SnGe2N4 (Fd-3m), neutral Sn vacancy, 28-atom cell by HSE06 → theoretical widest gap in the density of states around EF 1.884 eV, theoretical E_gap (HOMO-LUMO) 1.884 eV
wurtzite CdSe (P63mc) by r2SCAN → theoretical widest gap in the density of states around EF 1.088 eV, theoretical E_gap (HOMO-LUMO) 1.088 eV; vs measured: band gap 1.8 eV (0 K)
Ag2SiS3 (#9), platinum dopant on a silver site (site 1 of 2), substituted fraction x = 1/12 by TASK (remark: doubtful) → theoretical widest gap in the density of states around EF 1.150 eV
ScTl2InBr6 (#146), chlorine dopant on a bromine site (site 2 of 2), substituted fraction x = 1/18 by HSE06 → theoretical widest gap in the density of states around EF 3.482 eV, theoretical E_gap (HOMO-LUMO) 3.482 eV
Ga6P3AsSb2 (P3m1) by HSE06 → theoretical widest gap in the density of states around EF 0.296 eV, theoretical E_gap (HOMO-LUMO) 0.296 eV
Ge3Si3N8 (P-6) by HSE06 → theoretical widest gap in the density of states around EF 4.866 eV, theoretical E_gap (HOMO-LUMO) 4.866 eV
Hf3S4SeTe (#8) by HSE06+D3(BJ) → theoretical widest gap in the density of states around EF 0.543 eV, theoretical E_gap (HOMO-LUMO) 0.543 eV
GaAl7As4Sb4 (#160), neutral gallium antisite on the aluminum site (site 3 of 7), 48-atom supercell by M05-2X → theoretical widest gap in the density of states around EF 3.225 eV, theoretical E_gap (HOMO-LUMO) 3.225 eV
MgSeO4 (#82) by HISS → theoretical widest gap in the density of states around EF 7.436 eV, theoretical E_gap (HOMO-LUMO) 7.436 eV
MgPb7Se8 (P-1) by HSE06 → theoretical widest gap in the density of states around EF 0.986 eV, theoretical E_gap (HOMO-LUMO) 0.986 eV
Ba3W2O9 (#167) by r²SCAN+D3(BJ)-ATM → theoretical widest gap in the density of states around EF 4.037 eV, theoretical E_gap (HOMO-LUMO) 4.037 eV
double perovskite Pb2CoTeO6 (#12), neutral lead-site vacancy, 30-atom supercell by r2SCAN (remark: doubtful) → theoretical widest gap in the density of states around EF 0.220 eV
ZrMo2O8 (#12), selenium dopant on an oxygen site (site 3 of 3), substituted fraction x = 1/48 by HISS → theoretical widest gap in the density of states around EF 3.005 eV, theoretical E_gap (HOMO-LUMO) 3.005 eV
Ba2YAuO6 (#225), neutral yttrium antisite on the gold site, 40-atom supercell by r²SCAN+rVV10 (remark: doubtful) → theoretical widest gap in the density of states around EF 2.018 eV
Mg2SiO4 (Cmc21) by optB88-vdW → theoretical widest gap in the density of states around EF 4.925 eV, theoretical E_gap (HOMO-LUMO) 4.925 eV; vs measured: Mg2SiO4 (forsterite, Pnma): band gap 8.7 eV (300 K, normal-incidence specular reflectance)
BaSn2O3 (C2), neutral Sn interstitial, 36-atom cell by HSE06 (remark: doubtful) → theoretical widest gap in the density of states around EF 0.781 eV
rhombohedral LiNbO3 (#161), ruthenium dopant on a niobium site, substituted fraction x = 1/8 by HSE06 → theoretical widest gap in the density of states around EF 2.704 eV, theoretical E_gap (HOMO-LUMO) 2.704 eV, cell spin magnetic moment 3 Bohr magnetons, largest local magnetic moment (spin contribution) 2.063 Bohr magnetons; vs measured: undoped LiNbO3 (ferroelectric, R3c): optical gap 3.78 eV (direct, optical absorption)
Ba2SeTe (#166), chlorine dopant on a tellurium site, substituted fraction x = 1/7 by HSE06 → theoretical widest gap in the density of states around EF 2.461 eV, theoretical E_gap (HOMO-LUMO) 0.000 eV
YLuGe2O7 (#5), neutral oxygen-site vacancy (site 2 of 4), 33-atom supercell by DD-RSH-CAM → theoretical widest gap in the density of states around EF 5.928 eV, theoretical E_gap (HOMO-LUMO) 5.928 eV
AuAsS4 (#2), germanium dopant on an arsenic site, dopant: Ge, 16.7% by HSE06+D3(BJ) → theoretical widest gap in the density of states around EF 1.290 eV
InAl2As3 (Cc) by mBJ → theoretical widest gap in the density of states around EF 2.003 eV, theoretical E_gap (HOMO-LUMO) 2.003 eV
In2Ga6P3As5 (#1) by mBEEF → theoretical widest gap in the density of states around EF 0.924 eV, theoretical E_gap (HOMO-LUMO) 0.924 eV
WO3 (#185), selenium dopant on an oxygen site (next to 1 W), substituted fraction x = 1/18 by HSE12 → theoretical widest gap in the density of states around EF 1.786 eV, theoretical E_gap (HOMO-LUMO) 1.786 eV; vs measured: undoped WO3 (monoclinic I (γ-WO3), P21/c): band gap 2.79 eV (powder, sheet-like crystals, mainly {002} facets)
CaPb2SnTe4 (P2/m), neutral Sn-on-Te antisite (next to 1 Ca, 3 Pb and 2 Sn), 32-atom cell by DD-PBE0 (remark: doubtful: the moment doesn't fit the electron count, so bands are partly filled on this k-mesh) → theoretical widest gap in the density of states around EF 0.510 eV, theoretical E_gap (HOMO-LUMO) 0.000 eV, cell spin magnetic moment 1 Bohr magnetons, largest local magnetic moment (spin contribution) 0.166 Bohr magnetons
Mg2Ga3AlO8 (#12), neutral interstitial lithium, 28-atom supercell by PBEsol → theoretical widest gap in the density of states around EF 2.948 eV, theoretical E_gap (HOMO-LUMO) 0.000 eV
Mg2AlBiO6 (#146) by RS-DDH (remark: doubtful) → theoretical widest gap in the density of states around EF 3.688 eV
Sc7AlN8 (#10), neutral scandium-site vacancy (site 3 of 5), 32-atom supercell by PBEsol → theoretical widest gap in the density of states around EF 0.386 eV, theoretical E_gap (HOMO-LUMO) 0.000 eV
K4SnO4 (#2), strontium dopant on a potassium site (site 4 of 4), substituted fraction x = 1/16 by PBEsol → theoretical widest gap in the density of states around EF 2.255 eV, theoretical E_gap (HOMO-LUMO) 0.000 eV
Ga2Se3 (I41md), Bi substituting for Se (3-fold site), 1 in 24 by HSE06 → theoretical widest gap in the density of states around EF 1.545 eV, theoretical E_gap (HOMO-LUMO) 0.000 eV; vs measured: undoped Ga2Se3 (phase not stated): band gap 1.98 eV
RbLiCrO4 (P63), Hg substituting for Li, 1 in 6 by r²SCAN+rVV10 → theoretical widest gap in the density of states around EF 1.936 eV, theoretical E_gap (HOMO-LUMO) 0.609 eV
MgAl2TiO6 (R3), S substituting for O (site 1 of 2), 1 in 24 by HSE06 → theoretical widest gap in the density of states around EF 3.960 eV, theoretical E_gap (HOMO-LUMO) 3.960 eV
GaBiO4 (#65), nitrogen dopant on an oxygen site (next to 1 Bi and 2 Ga), substituted fraction x = 1/16 by B3PW91 → theoretical widest gap in the density of states around EF 0.899 eV, theoretical E_gap (HOMO-LUMO) 0.899 eV, cell spin magnetic moment 1 Bohr magnetons, largest local magnetic moment (spin contribution) 0.655 Bohr magnetons